Within r²SCAN on r²SCAN+rVV10 geometries, a surface Mg atom (bonded to 3 F and 2 O, and to O of the adsorbate; 0.6 Å below the adsorbate-free surface's top heavy atom; one of 3 alike) beside adsorbed atomic O on fluorinated MgO(111), with 13.1 bridging F per nm² (coverage 1.09 per nm²) (remark: a bond of the surface opens) is found to have a net Bader charge of the magnesium atom in the ground state of 1.69 e and a Bader charge on Mg in the core-hole state, including the charge of the hole of 2.35 e.
the bond scission of adsorbed SiH3CH3 that gives CH3* and SiH3* on Si-terminated WSi2(112) with the tetragonal crystal structure was studied in rev-vdW-DF2 (remark: this method missed its lab check), where its activation energy (Ea) relative to the adsorbed reactant state equals 1.21 eV and its transition-state energy relative to the gas-phase reactant equals 0.90 eV.
Within optB88-vdW//r²SCAN+rVV10, the reaction Ru(C6H6)(chd) → C12H13Ru* + H* (by C-H scission; Ru(C6H6)(chd) = (benzene)(1,3-cyclohexadiene)ruthenium) at a full inhibitor layer of acetylacetone (enol) (bound by Hacac → C5H7O2* + ½ H2; 2.5 per nm²) on bare Ru(0001) (1.57 nm² cell) (remark: not checked against measurements; an unconfirmed saddle; the inhibitors move aside, over an unknown barrier) is found to have an ETS − E(separated reactants) of 0.15 eV, an activation energy from the adsorbed state of 1.17 eV and a transition-state destabilization by the inhibitor (positive if raised), inhibited minus uninhibited surface at their respective best sites of 2.61 eV.
Within r²SCAN ΔSCF on r²SCAN+rVV10 geometries, a surface Ni atom (bonded to 6 Al and 4 Ni, and to Hf of the adsorbate; 0.2 Å below the adsorbate-free surface's top heavy atom) beside intact adsorbed HfCl4 on pristine NiAl(110) (coverage 1.08 per nm²) (remark: its lab check passed, but had no case like this) is found to have a Ni 2p3/2 core-electron binding energy (CEBE) from EF on a scale anchored to one measured line of 853.53 eV, a Ni 2p3/2 binding energy shift relative to the substrate peak of 0.66 eV, a Ni 2p3/2 XPS shift due to initial-state effects, measured from the substrate's own peak of 0.66 eV and a Ni 2p3/2 core-level shift from the substrate line (final-state part only) of 0.00 eV.
The band of the Si-N stretch of NH2 bonded to Si (mixed with the motion of the slab's own bonds; one mode per cell) at the reacting site after the step N-H* + SiMe3(NMe2) → N-SiMe2(NMe2)* + CH4 on β-Si3N4(0001) with NH2 and NH coverages of 6.0 and 6.0 nm⁻² (1.5 nm² cell) was studied in DFT-PBEsol (remark: not checked against measurements; the product may have lower forms), where its IR band intensity per simulation cell (electric field along the surface normal) equals 12 km/mol.
gaseous c-C4H7F (name: fluorocyclobutane) was studied in binary-encounter-Bethe (BEB) theory on Hartree-Fock orbitals with an ωB97M-V threshold, where its maximum total electron ionization cross section σ_max equals 10.4 Å².
Within LDA on r²SCAN geometries, 1/2[1-10](111) slip in CSi (F-43m, No. 216) (in the shuffle set, with 2×10²⁰ free holes per cm³) (remark: not checked against measurements) is found to have a γus (normal relaxation only) of 3821 mJ/m².
Fe in an interstitial position (Fe_i) in monoclinic HfO2 (P21/c, No. 14) (charge 0, spin 1, about C1 symmetry) was studied in DD-PBE0 on HSE06 geometries, where its integrated spin density summed over all Fe sites equals 2.53 electrons, its integrated spin density summed over all Hf sites equals -0.47 electrons and its integrated spin density summed over all O sites equals -0.07 electrons.
A Ga atom (bonded to 5 O at 1.86 to 1.99 Å) in amorphous-phase Ga2O3 (defect-free, quenched sample 1) was studied in DFT-r2SCAN (remark: such values missed their lab check; a learned potential made the glass; the sign means little, as η is near 1), where its ⁷¹Ga quadrupolar coupling constant C_Q equals 21.4 MHz and its η (EFG) equals 0.94.
gas-phase protolytic ligand exchange between NbCl5 and CH3CH(CH3)OH forming Nb(CH3CH(CH3)O)Cl4 and HCl was studied in transition-state theory with Eckart tunneling on ωB97M-V//ωB97X-D3(BJ) (remark: this method missed its lab check on rates; overstated, as the saddle lies below the reactants), where its log10 of the reaction efficiency k/k_coll at 100 °C in the high-pressure limit equals -4.2, its log10 of the reaction efficiency k/k_coll at 200 °C in the high-pressure limit equals -4.6, its log10 of the reaction efficiency k/k_coll at 300 °C in the high-pressure limit equals -4.8 and its log10 of the reaction efficiency k/k_coll at 400 °C in the high-pressure limit equals -4.9.
The reaction Si-O + NH3 → Si-NH2 + H-O of one molecule with one Si-O bond in amorphous Si36F8O68 representing fluorosilicate glass (SiOF) with 7 at.% F (at one 1.61 Å bond picked for a low transition state, with the attacked Si bonded to 1 F and 3 O, and the leaving O to 2 Si at an angle of 135° to the bond) was studied in r²SCAN+rVV10 (remark: the glass is a bond-switching model), where its ΔE_ZPE at the TS (vs. free gas + empty glass) equals 0.05 eV and its zero-point energy correction to the reaction energy (relative to the free gas and the empty glass) equals 0.07 eV.
CH3CH* → CH2CH* + H* on the Al-terminated Al3Ta(110) surface was studied in rev-vdW-DF2, where its C-H separation at the saddle point for the dissociating bond equals 1.64 Å, its TS imaginary mode frequency with a frozen slab (absolute value) equals 1050 cm^-1, its Bader charge on the adsorbate in the transition state (net) equals -1.61 e and its ZPE correction to the forward barrier equals -0.14 eV.